1. gaseous BFI, name: fluoroiodoboron: B2GP-PLYP-D3(BJ)//ωB97X-D3(BJ) (remark: not checked against measurements) vertical ionization energy 8.70 eV, vertical electron affinity 0.90 eV, adiabatic electron affinity 1.88 eV, anion vertical detachment energy 3.05 eV
2. gaseous AsMe2(SMe), name: (methanethiolato)dimethylarsine: CCSD(T)//ωB97X-D3(BJ) (remark: not checked against measurements) vertical ionization energy 8.53 eV, adiabatic ionization energy 7.99 eV
3. gaseous As(OH)3, name: trihydroxyarsine: PBE0-D3(BJ)//ωB97X-D3(BJ) (remark: not checked against measurements) vertical ionization energy 10.54 eV, adiabatic ionization energy 9.65 eV, adiabatic electron affinity (the anion is in loosely held pieces) 0.41 eV, anion vertical detachment energy (the anion is in loosely held pieces) 1.61 eV
4. gaseous Nb(NMe2)2, name: bis(dimethylamido)niobium: ωB97M-V//ωB97X-D3(BJ) (remark: not checked against measurements) vertical ionization energy 6.00 eV, adiabatic ionization energy 5.64 eV, vertical electron affinity 0.27 eV, adiabatic electron affinity 0.36 eV, anion vertical detachment energy 0.37 eV
5. gaseous PdF4, name: palladium tetrafluoride: B2GP-PLYP-D3(BJ)//ωB97X-D3(BJ) (remark: not checked against measurements; the double hybrid and the other functionals disagree; an electronic state is unsure) vertical ionization energy 14.60 eV
6. gaseous Y(OH)3, name: trihydroxoyttrium: PBE0-D3(BJ)//ωB97X-D3(BJ) (remark: not checked against measurements) vertical ionization energy 9.93 eV, adiabatic ionization energy 9.45 eV
7. gaseous APTES, name: (3-aminopropyl)triethoxysilane: ωB97M-V//ωB97X-D3(BJ) vertical ionization energy 8.86 eV, adiabatic ionization energy 7.87 eV
8. gaseous BCl2(dmp), name: dichloro(3-dimethylaminopropyl)borane: B2GP-PLYP-D3(BJ)//ωB97X-D3(BJ) (remark: not checked against measurements) vertical ionization energy 9.61 eV, adiabatic ionization energy 8.72 eV